First-principles data

Task: estimate the DFT-HSE06 result for a neutral vacancy on the O sublattice (V_O) (next to 1 In and 2 Sc) in Sc2IrInO8 (space group Cmmm) (24-atom cell).
Answer: density of states within about 0.4 eV of the Fermi energy 0.215 states/eV per atom

Q: What does DFT (LDA) give for a neutral O vacancy in Mg2ZrO4 (space group Fd-3m) (28-atom cell)?
A: The calculated maximum gap around the Fermi energy is 2.522 eV and the calculated HOMO-LUMO energy gap ΔEHL is 1.482 eV.

Q: What does DFT-r2SCAN give for the (11-20) RbPdF6 surface (space group R-3m) (11.6 Å film)?
A: The surface energy is 0.1 J/m^2.

Task: estimate the DFT (LDA) result for a Ta atom occupying a W lattice site (Ta_W) (site 1 of 2) in tristrontium tungstate (space group R-3) (1 in 4) (remark: doubtful: it includes the strain energy of another functional's geometry).
Answer: substitution energy E_sub 0.1 eV

Task: estimate the DFT-HSE06 result for the (1 0 0) ordered Mg0.5Zn0.5O surface (space group P-4m2) (14.6 Å film).
Answer: electron affinity 3.1 eV

Task: estimate the r2SCAN+rVV10 result for S substituting for Se (site 7 of 8) in Ta2WMoSe8 (space group P1) (1 in 16).
Answer: a 3.374 Å, lattice constant b 5.847 Å, lattice parameter c 13.37 Å, average distance from the impurity site to the 3 nearest atoms 2.421 Å and change in cell volume per atom -0.747 %

Task: estimate the DFT-HSE06 result for the (11-20) lead sesquioxide surface (space group R-3) (8.6 Å film).
Answer: ionization potential (IP) 6.6 eV

Q: What does DFT-PBEsol give for the (1 1 0) tantalum monoxide surface (space group Pm-3m) (9.9 Å film)?
A: The calculated electronic band gap is 0.0 eV.

Task: estimate the DFT-PBEsol result for Ta2WCo9 (space group P-3m1).
Answer: min. optical phonon freq. at Γ (imag. as negative) 102.3 1/cm

Q: What does DFT-r2SCAN give for a Cl atom occupying an O lattice site (Cl_O) (site 1 of 5) in ScAlTiO5 (space group Cmc2_1) (1 in 30)?
A: The calculated maximum gap around the Fermi energy is 3.489 eV and the calculated HOMO-LUMO energy gap ΔEHL is 0.162 eV.

Q: What does DFT-HSE06 give for Ba4SrCa3Te8 (space group R-3m) (remark: doubtful: it includes the strain energy of another functional's geometry)?
A: The mixing energy relative to BaSrTe2 and BaCaTe2 in the R-3m structure is 3.626 meV atom⁻¹.

Q: What does revM06 give for Rb5CuSb2 (space group R-3m)?
A: The calculated electronic band gap is 2.3 eV.

Q: What does N12 give for the (11-20) Ti4InGeC2 surface (space group P-6m2) (7.7 Å film)?
A: The work function φ is 3.1 eV.

Q: What does DFT-PBEsol give for the (10-10) SrPt2CuSi2 surface (space group P-3m1) (7.2 Å film)?
A: The density of states within about 0.2 eV of the Fermi energy is 0.510 states/eV per atom.

Q: What does BEEF-vdW give for a thin film exposing the (010) face of MgZrNi2 (about 10 Å thick (on the ordered crystal's own axes), with Cd for the outermost Mg)?
A: The work function φ is 4.1 eV.

Q: What does DFT-r2SCAN give for the (10-10) LaPdPb surface (space group P-62m) (20.1 Å film)?
A: The work function φ is 2.9 eV.

Task: estimate the BLYP result for a Ru atom occupying a Fe lattice site (Ru_Fe) (6-fold site) in ferroferric oxide (space group I4_1/amd) (1 in 12).
Answer: density of states within about 0.4 eV of the Fermi energy 0.913 states/eV per atom, spin polarization near EF -32.94 %, total magnetic moment per cell 49.17 Bohr magnetons and maximum local spin moment 3.887 Bohr magnetons

Q: What does AM05 give for a Bi atom occupying a Se lattice site (Bi_Se) (site 3 of 5) in ordered PbSn2S0.5Se2.5 (space group P1) (1 in 10) (remark: doubtful: it includes the strain energy of another functional's geometry)?
A: The substitution energy E_sub is 1.7 eV.

Q: What does DFT-PBEsol give for BeZn3Te3S (space group R3m)?
A: The speed of sound (longitudinal, polycrystalline) is 4.242 km s⁻¹, the aggregate shear-wave velocity VS is 2.324 km s⁻¹ and the ΘD (elastic) is 267.0 K.

Q: What does HISS+SOC give for CsKSiH6 (space group F-43m)?
A: The calculated electronic band gap is 3.7 eV.

Q: What does DFT-PBEsol give for a thin film exposing the (10-10) face of Ca3PtAl3Sn2 (about 12 Å thick (on the ordered crystal's own axes), with Sr for the outermost Ca)?
A: The density of states within about 0.2 eV of the Fermi energy is 0.491 states/eV per atom.

Q: What does DFT-HSE06 give for the (0001) hexagonal YH3O3 surface (space group P6_3/m) (7.0 Å film)?
A: The ionization potential (IP) is 6.6 eV.

Q: What does r2SCAN+SOC give for the (1 1 0) MgScRhPt surface (space group F-43m) (8.9 Å film)?
A: The work function φ is 4.2 eV.

Task: estimate the HSEsol result for Pt3Cu8 (space group C2/m) (remark: doubtful: the k-mesh, or the interpolation on it, may be too coarse).
Answer: density of states within about 0.4 eV of the Fermi energy 0.221 states/eV per atom

Q: What does DFT (LDA) give for the (10-10) surface of SrPtIn (space group P-62m) (6.6 Å film) (remark: doubtful: it includes the strain energy of another functional's geometry)?
A: The surface energy is 1.1 J/m^2.

Q: What does rVV10 give for a nanosheet of LaTlI (space group P-3m1) (1 layer)?
A: The calculated lowest direct bandgap is 0.905 eV.

Q: What does rev-vdW-DF2 give for copper(II) sulfate (space group P2_1/m) (remark: not the ground state)?
A: The net spin moment is 0.2 μ_B/atom.

Q: What does DFT-r2SCAN give for a neutral vacancy on the N sublattice (V_N) (site 1 of 4) in Zr8CN7 (space group P4/mmm) (32-atom cell)?
A: The density of states within about 0.4 eV of the Fermi energy is 0.331 states/eV per atom.

Q: What does LAK give for a Sn atom occupying an As lattice site (Sn_As) (next to 1 Al and 3 In) in ordered In0.4Al0.6As0.4Sb0.6 (space group Cm) (1 in 6) (remark: doubtful: it includes the strain energy of another functional's geometry)?
A: The substitution energy E_sub is 1.9 eV.

Task: estimate the BEEF-vdW result for the (0 1 0) BaCu2Te2 surface (space group Pnma) (8.8 Å film).
Answer: ionization potential (IP) 4.1 eV

Q: What does PET-OMAD-S (machine-learned potential) give for Rb2AuCuTe2 (space group C2/m)?
A: The min. optical phonon freq. at Γ (imag. as negative) is 16.17 1/cm.

Q: What does DFT-HSE06 give for a neutral Sc antisite on the Y site (Sc_Y) in YSc2Al3N6 (space group P-3m1) (48-atom cell, from the pure elements) (remark: doubtful: it includes the strain energy of another functional's geometry)?
A: The defect formation energy is -1.3 eV.